## CdNi2TeO6 in R3
r2SCAN results
theoretical density: 6.70 g cm⁻³
energy relative to the most stable decomposition products: 7 meV/atom
cohesive energy (E_coh): 4.18 eV per atom

## Sc6CoNi2 in I4/mcm
r2SCAN results
theoretical density: 4.35 g cm⁻³
energy relative to the most stable decomposition products: 57 meV/atom
cohesive energy (E_coh): 4.48 eV per atom
total DOS at the Fermi energy: 0.85 per eV per atom

## L10 platinum manganese
r2SCAN results
theoretical density: 14.13 g cm⁻³
energy relative to the most stable decomposition products: -172 meV/atom
cohesive energy (E_coh): 5.21 eV per atom
total DOS at the Fermi energy: 0.09 per eV per atom

## Ba4As4Se11 in Pnnm
r2SCAN+rVV10 results
theoretical density: 5.21 g cm⁻³
energy relative to the most stable decomposition products: 12 meV/atom
cohesive energy (E_coh): 3.82 eV per atom

## PdAu2Ga3 in P2_1/m
r2SCAN results
theoretical density: 11.53 g cm⁻³
energy relative to the most stable decomposition products: 16 meV/atom
cohesive energy (E_coh): 3.58 eV per atom
total DOS at the Fermi energy: 0.26 per eV per atom

## Hg3Cd8FeTe12 in P1
r2SCAN+rVV10 results
theoretical density: 6.28 g cm⁻³
energy relative to the most stable decomposition products: 23 meV/atom
cohesive energy (E_coh): 2.36 eV per atom

## Ti4Ni4Ge7 in I4/mmm
r2SCAN results
theoretical density: 7.41 g cm⁻³
energy relative to the most stable decomposition products: 83 meV/atom
cohesive energy (E_coh): 4.82 eV per atom
total DOS at the Fermi energy: 0.54 per eV per atom

## Ag3Sn4Se8 in C2/m
r2SCAN results
theoretical density: 6.47 g cm⁻³
energy relative to the most stable decomposition products: 34 meV/atom
cohesive energy (E_coh): 3.11 eV per atom
total DOS at the Fermi energy: 0.36 per eV per atom